Calculations on intermetallic Y2PtAuZn2 (No. 99) (periodic 1/1 multilayer) with PW91 yield an E_form of -0.7 eV/atom.
With PBE, we obtain for PbSnSSe (No. 160) an E_form of -0.5 eV/atom.
With PET-OMat-S (machine-learned potential), we obtain for the lanthanum cobalt germanide LaCo2Ge2 (No. 139) an E_form of -0.6 eV/atom.
As measured, BaAl4 (I4/mmm) has a formation enthalpy of -28 kcal/mol (298 K). With PBEsol, we obtain for intermetallic BaAl4 (No. 139) an E_form of -0.3 eV/atom.
Calculations on BaSrCd4As4 (P-3m1) (2 + 2 superlattice) with MACE-MPA-0 (machine-learned potential) yield an E_form of -0.6 eV/atom.
With PBEsol+D3(BJ), we obtain for Li2Zn3Te4 (P-43m) (remark: doubtful: it includes the strain energy of another functional's geometry) an E_form of -0.5 eV/atom.
Calculations on the zirconium palladium platinum silicide Zr2PdPtSi4 (No. 6) (periodic 1/1 multilayer) with PET-OMAD-S (machine-learned potential) yield an E_form of -0.8 eV/atom.
Calculations on InGaB2P2Sb2 (P3m1) (2 + 2 superlattice) with LDA yield an E_form of 0.1 eV/atom.
With PBEsol, we obtain for the platinum nickel palladium silicide Pt2NiPdSi4 (No. 6) (periodic 1/1 multilayer) (remark: doubtful: it includes the strain energy of another functional's geometry) an E_form of -0.7 eV/atom.
With PET-OMAD-S (machine-learned potential), we obtain for Ti2GaC MAX phase (No. 194) an E_form of -0.8 eV/atom.
Calculations on ordered Mg0.5Hg0.5O (No. 156) with SevenNet-l3i5 (machine-learned potential) yield an E_form of -1.3 eV/atom.
With MACE-MPA-0 (machine-learned potential), we obtain for HfZrC2 (P-6m2) an E_form of -0.8 eV/atom.
With PBE, we obtain for NbWS2Te2 (No. 156) (remark: doubtful: it includes the strain energy of another functional's geometry) an E_form of -0.5 eV/atom.
Calculations on ordered Sn0.5Ge0.25Si0.25 (No. 115) with PBEsol yield an E_form of 0.1 eV/atom.
Calculations on HfZrCN (P3m1) (3 + 3 superlattice) with PBE yield an E_form of -1.2 eV/atom.
When InSb (zincblende, F-43m) is measured, the formation enthalpy is -30.5 kJ/mol, or -0.158 eV/atom (300 K). With WC, we obtain for wurtzite InSb (No. 186) (remark: doubtful: it includes the strain energy of another functional's geometry) an E_form of -0.1 eV/atom.
Calculations on Zn4S2SeTe (No. 6) with SCAN (remark: doubtful: it includes the strain energy of another functional's geometry) yield an E_form of -0.8 eV/atom.
With SevenNet-l3i5 (machine-learned potential), we obtain for the magnesium cadmium zinc oxide MgCdZn2O4 (No. 115) (periodic 2/2 multilayer) an E_form of -1.6 eV/atom.
With PBE, we obtain for intermetallic FeCoPdNi (No. 160) an E_form of 0.1 eV/atom.
With PET-MAD-S 1.6 (machine-learned potential), we obtain for ordered Mg2Si0.5Ge0.5 (No. 129) (periodic 2/2 multilayer) an E_form of -0.3 eV/atom.
With PET-OMat-S (machine-learned potential), we obtain for HfZrNbNiSi4 (No. 1) (periodic 2/2 multilayer) an E_form of -0.6 eV/atom.
Calculations on Fe2Co2NiPt (P4mm) (1 + 1 superlattice) with MACE-MPA-0 (machine-learned potential) yield an E_form of 0.0 eV/atom.
With r²SCAN, we obtain for Na2TaNbO6 (R3) an E_form of -2.9 eV/atom.
Calculations on intermetallic Ti2TaNbRu4 (No. 123) (periodic 1/1 multilayer) with PBEsol yield an E_form of -0.5 eV/atom.